A (010) slab of Al$_5$PAs$_3$Sb (Cm, monoclinic) (6.1 Å film) was studied in r2SCAN meta-GGA, where its average nearest-neighbor distance equals 2.424 angstrom, its z$_{max}$ − z$_{min}$ of the slab's atomic positions equals 4.840 angstrom and its min. internuclear distance equals 2.318 angstrom.
Within PBE+D3(BJ), an atomically thin sheet of MoReS$_4$ (Pmma, orthorhombic) (2 layers) is found to have an average nearest-neighbor distance of 2.387 angstrom, a thickness between the outermost atoms of 9.351 angstrom and an avg. interlayer spacing of 6.049 angstrom.
An atomically thin sheet of manganese phosphorus trisulfide (C2/m, monoclinic) (2 layers) was studied in rev-vdW-DF2 (remark: not the ground state), where its average nearest-neighbor distance equals 2.155 angstrom, its thickness between the outermost atoms equals 9.674 angstrom and its avg. interlayer spacing equals 6.432 angstrom.
Within DFT (PBE), the (11-20) surface of wurtzite CdTe (P63mc) (9.4 Å film) is found to have an average nearest-neighbor distance of 2.811 angstrom, a z$_{max}$ − z$_{min}$ of the slab's atomic positions of 7.440 angstrom and a min. internuclear distance of 2.791 angstrom.